{"compound": "rhombohedral Sn₂Si₅C₆Ge", "space_group": "R3m", "system": "B dopant on a C site (site 4 of 6), 1 out of 18", "method": "DFT-LDA", "remark": "doubtful: it includes the strain energy of another functional's geometry", "ΔE_sub [eV]": -0.4}
{"compound": "LaSe2", "space_group": "P21/c", "system": "S substituting for Se (next to 1 Se), 1 in 16", "method": "r2SCAN meta-GGA", "ΔE_sub [eV]": -0.1}
{"compound": "Ca2Al2O5", "space_group": "Ima2", "system": "Pd substituting for Ca, 1 in 8", "method": "DFT (PBEsol)", "ΔE_sub [eV]": 7.4}
{"compound": "tetragonal HgLi₂Br₄", "space_group": "P4̄2m", "system": "Ga dopant on a Hg site, 1 out of 4", "method": "PBEsol+D3(BJ)", "remark": "doubtful: it includes the strain energy of another functional's geometry", "ΔE_sub [eV]": 0.3}
{"compound": "tetragonal Ti₃HfC₂N₂", "space_group": "P4/mmm", "system": "Sn dopant on a Ti site (next to 4 C and 2 N), 1 out of 12", "method": "r2SCAN meta-GGA", "ΔE_sub [eV]": 6.2}
{"compound": "Zn8S3Se3Te2", "space_group": "P3m1", "system": "Sb substituting for Te (site 1 of 2), 1 in 6", "method": "DFT (PBEsol)", "ΔE_sub [eV]": 1.2}
{"compound": "tetragonal Ir₂Ca₂O₇", "space_group": "I4₁/amd", "system": "S dopant on an O site (next to 2 Ir), 1 out of 28", "method": "HSE06 hybrid DFT", "ΔE_sub [eV]": 2.5}
{"compound": "cubic Zn₃Ti₃N", "space_group": "Fd3̄m", "system": "vanadium dopant on a Ti site, 1 out of 12", "method": "WC", "remark": "doubtful: it includes the strain energy of another functional's geometry", "ΔE_sub [eV]": 0.6}